First-principles data

amorphous In-Ga oxide (In:Ga = 2:1), In atom (bonded to 6 O; 3.47 Å from the defect) at an O vacancy (charge +2; the missing O was bonded to 2 In and 1 Ga; nearest metals Ga at 1.8 Å, In at 2.5 Å, In at 2.6 Å, In at 2.9 Å and In at 3.4 Å) by r2SCAN (remark: not checked against measurements; a learned potential made the glass; includes a lasting rearrangement of the glass; without the cell's charged background, about 0.2 eV higher per unit of positive charge; with the core hole its sign may differ) → initial-state In 1s binding-energy shift (relative to its element's mean in the defect-free film) 0.56 eV, initial-state In 1s binding-energy shift (relative to the same atom without the defect) 0.06 eV
As substituting for Si at the Σ5 (210)[001] symmetric tilt grain boundary in diamond-cubic Si, substituting on the most open Si site, charge +1, one solute atom per 0.99 nm² by r2SCAN (remark: not checked against measurements; no finite-size charge correction) → segregation energy from a substitutional site in bulk Si (negative if bound) 0.04 eV
(2×2)-O/Ru(0001) (0.25 ML, hcp hollow), C atom (bonded to H, 2 C and Co; one of 9 alike) of intact adsorbed CoCp2, surface concentration Γ = 0.99 nm⁻² by RPBE ΔSCF on r2SCAN+rVV10 geometries (remark: its lab check passed, but had no case like this; the hole is probably overscreened in this small cell) → core-level C 1s binding energy (from the Fermi level, calibrated to one measured line) 285.29 eV
BN in F-43m, Se on N's site at the intrinsic stacking fault on (111), charge +1 by r2SCAN (remark: not checked against measurements) → segregation energy (on the site nearest the fault plane, negative if bound, from the side of the polar fault on which the guest's energy is lower) -0.164 eV, segregation energy (on the lowest site near the fault, negative if bound, from the side of the polar fault on which the guest's energy is lower) -0.181 eV